Calculated properties

[DFT (r2SCAN)] YCuSi2 (space group P21/m): field gradient Vzz (Y) = 2.37 ×10²¹ V/m², field gradient's asymmetry (Y) = 0.67, field gradient Vzz (Cu) = 0.97 ×10²¹ V/m², field gradient's asymmetry (Cu) = 0.55, quadrupole coupling size (Cu) = 5.14 MHz, highest NQR line (Cu) = 2.69 MHz
[DFT (r2SCAN)] GaSc (space group P4/mmm): states at the Fermi level = 0.53 per eV per atom
[DFT (r2SCAN)] Ti3P-type GeTa3: electrons per atom (filled shells, Ta 5d) = 4.0, band centre from the Fermi level (filled shells, Ta 5d) = -2.20 eV, electrons per atom (filled shells, Ge 4s) = 1.2, band centre from the Fermi level (filled shells, Ge 4s) = -10.01 eV, electrons per atom (filled shells, Ge 4p) = 3.0, band centre from the Fermi level (filled shells, Ge 4p) = -4.02 eV
[r²SCAN+rVV10] Br6CaLi2Sn (space group R3): distance to the next valence band = 0.95 eV
[hybrid DFT (HSE06)] Ca5S6Sn (space group C2/m): theoretical least direct gap = 2.99 eV, theoretical band gap with spin-orbit coupling = 2.67 eV, theoretical least direct gap with spin-orbit coupling = 2.98 eV
[DFT (r2SCAN)] Au6InSb2Sr (space group Cmcm): quadrupole coupling size (In) = 381 MHz, highest NQR line (In) = 61.8 MHz, field gradient Vzz (Sb) = -10.7 ×10²¹ V/m², field gradient's asymmetry (Sb) = 0.20, quadrupole coupling size (Sb) = 140 MHz, highest NQR line (Sb) = 41.7 MHz
[DFT (r2SCAN)] ErS (space group Fm-3m): states at the Fermi level = 0.41 per eV per atom
[DFT (r2SCAN)] Na3ScSe6Tm2 (space group C2/m): hole mass (along b) = 0.48 m_e, hole mass (along a) = 0.48 m_e, hole mass (normal to the ab plane) = 4.0 m_e
[DFT (r2SCAN)] LaMgNi2 (space group Pnma): unscreened plasma energy of free electrons = 2.60 eV, least unscreened plasma energy over polarisations = 2.43 eV, lowest plasmon = 11.14 eV, plasmonic quality −ε1/ε2 at 633 nm = 0.15, sunlight absorbed by an opaque piece = 39 %, daylight through a 10 nm film = 22 %
[DFT (r2SCAN)] B2 PdZn (space group Pm-3m): interband ε2 (3 eV) = 7.7, interband ε2 (5 eV) = 6.8
[DFT (r2SCAN)] Gd6H2C3O (space group C2/m): quadrupole coupling size (O) = 0.693 MHz, highest NQR line (O) = 0.207 MHz
[DFT (r2SCAN)] Ni11Sc3Si4 (space group P63/mmc): colour CIELAB (L*) = 82, colour CIELAB (a*) = -1, colour CIELAB (b*) = 3, colour CIELAB (C*) = 3
[hybrid DFT (HSE06)] BaCa2Au6 (space group Immm): theoretical band gap = 0.00 eV
[r²SCAN+rVV10] Br6Cd2Sr (space group C2/m): electron mass within layers = 0.37 m_e, electron density of states mass = 0.40 m_e, effective density of conduction states at 300 K = 6.4e+18 per cm³, distance to the next conduction band = 0.67 eV, hole mass = 2.1 m_e, hole mass within layers = 2.3 m_e
[r²SCAN+U] BaCoO6W (space group C2): mean Bader basin volume (Ba) = 25.4 Å³, mean Bader basin volume (Co) = 6.8 Å³, mean Bader basin volume (W) = 8.7 Å³, mean Bader basin volume (O) = 14.6 Å³
[r²SCAN+rVV10] Cs6NiS8Si2 (space group P-1): nearest neighbours (Si–S) = 2.10 Å, nearest neighbours (Ni–S) = 2.22 Å, nearest neighbours (Cs–S) = 3.32 Å, nearest neighbours (Cs–Ni) = 3.44 Å
[DFT (r2SCAN)] B2Co5Sc2Ta (space group P4/mbm): electrons per atom (filled shells, B 2p) = 2.8, band centre from the Fermi level (filled shells, B 2p) = -4.15 eV
[r²SCAN+rVV10] NbTe4Ti (space group P2/m): absorption of a small sphere in water (400 to 700 nm) = 15 μm²/μm³, absorption of a small sphere in water (700 to 1350 nm) = 7.1 μm²/μm³
[DFT (r2SCAN)] GaIrNiTi (space group I-4m2): states at Fermi level with spin-orbit coupling = 0.20 per eV per atom
[r²SCAN shifted to the HSE06 gap+SOC] BiF4Na (space group P4/mmm): refractive index at 589 nm (across c) = 1.72, refractive index at 589 nm (along c) = 1.69
[r²SCAN+U] K3MoO8V2 (space group P-3m1): mean Bader basin volume (K) = 18.5 Å³, mean Bader basin volume (V) = 7.5 Å³, mean Bader basin volume (Mo) = 12.1 Å³, mean Bader basin volume (O) = 16.1 Å³
[r²SCAN+U] MnO6WZn (space group P42nm): magnetic moment = 0.00 μB per atom
[DFT (r2SCAN)] MnNi4Ir (space group Cmmm): interband ε2 (0.5 eV) = 97, interband ε2 (0.75 eV) = 78, interband ε2 (1 eV) = 59, interband ε2 (1.25 eV) = 45, interband ε2 (1.5 eV) = 36, interband ε2 (2 eV) = 29
[r²SCAN+U] C4CaMn3O12 (space group R32): nearest neighbours (C–O) = 1.28 Å, nearest neighbours (Mn–O) = 2.14 Å, nearest neighbours (Ca–O) = 2.42 Å